First-principles data

| crystal | symmetry | theory | result |
|---|---|---|---|
| Al$_{3}$In | C2/m, No. 12 | r2SCAN | calculated density 4.394 g/cm³; ⟨d$_{NN}$⟩ 2.877 Å; lattice constant a 9.779 Å; unit cell dimension b 3.046 Å; lattice constant c 5.071 Å; angle β between the conventional lattice vectors a and c 101.6 ° |
| CdSn | Pm-3m, No. 221 | r2SCAN | calculated density 7.603 g/cm³; ⟨d$_{NN}$⟩ 3.201 Å; lattice constant a 3.696 Å; mean bond length between the Cd site and its 8 nearest neighbours 3.201 Å |
| ZnCdS2 | I-42d | r2SCAN | calculated density 4.511 g/cm³; ⟨d$_{NN}$⟩ 2.391 Å; lattice constant a 5.661 Å; lattice constant c 11.12 Å; mean bond length between the Zn site and its 4 nearest neighbours 2.341 Å |
| Br$_{2}$Cl$_{2}$Cu$_{2}$Hg | C2, No. 5 | r2SCAN | calculated density 5.123 g/cm³; ⟨d$_{NN}$⟩ 2.378 Å; lattice constant a 7.957 Å; unit cell dimension b 10.73 Å; lattice constant c 5.743 Å; angle β between the conventional lattice vectors a and c 132.4 ° |
| Nb$_{2}$O$_{8}$W | Cm, No. 8 | r2SCAN | calculated density 5.371 g/cm³; ⟨d$_{NN}$⟩ 1.843 Å; lattice constant a 20.51 Å; unit cell dimension b 3.785 Å; angle β between the conventional lattice vectors a and c 90.43 °; mean bond length between the Nb site and its 5 nearest neighbours 1.966 Å |
| NaHfS2 | R-3m | r2SCAN | calculated density 5.702 g/cm³; ⟨d$_{NN}$⟩ 2.641 Å; lattice constant a 3.638 Å; lattice constant c 20.24 Å; mean bond length between the Hf site and its 6 nearest neighbours 2.585 Å |
| Ge$_{2}$Mg$_{3}$Sr | Pn-3m, No. 224 | r2SCAN | calculated density 3.232 g/cm³; ⟨d$_{NN}$⟩ 2.944 Å; lattice constant a 6.798 Å; mean separation ⟨d⟩ between magnesium and its 4 closest neighbors 2.944 Å; mean separation ⟨d⟩ between strontium and its 4 closest neighbors 2.944 Å |
| La2Au2Zn4InGa | C222 | PBEsol | calculated density 9.208 g/cm³; ⟨d$_{NN}$⟩ 2.664 Å; unit cell dimension b 10.71 Å; mean separation ⟨d⟩ between indium and its 4 closest neighbors 2.693 Å; mean separation ⟨d⟩ between gallium and its 4 closest neighbors 2.546 Å |